Ga2CuSrSi [Imm2] / r2SCAN meta-GGA / perceptual lightness L* 77 / a* -4 / CIELAB b* -5 / CIELAB chroma C* 6
Rh3Ge2 [P-3m1] / r2SCAN meta-GGA / perceptual lightness L* 74 / a* 3 / CIELAB b* -2 / CIELAB chroma C* 4
Sn4Pd3IrBa2 [P-4m2] / r2SCAN meta-GGA / perceptual lightness L* 80 / a* -5 / CIELAB b* 16 / CIELAB chroma C* 16
Tl2Sr4N [I4_1/amd] / r2SCAN meta-GGA / perceptual lightness L* 75 / a* 2 / CIELAB b* 4 / CIELAB chroma C* 4
L10 AuPd [P4/mmm] / r2SCAN meta-GGA / perceptual lightness L* 80 / a* 1 / CIELAB b* 6 / CIELAB chroma C* 6
Cu3SbS2 [C2/m] / r2SCAN meta-GGA / perceptual lightness L* 67 / a* 2 / CIELAB b* 5 / CIELAB chroma C* 6
Pd6SbTe2 [I4mm] / r2SCAN meta-GGA / perceptual lightness L* 81 / a* 0.00 / CIELAB b* 11 / CIELAB chroma C* 11
Sc5MgCo4 [P4/mmm] / r2SCAN meta-GGA / perceptual lightness L* 74 / a* 0.00 / CIELAB b* -5 / CIELAB chroma C* 5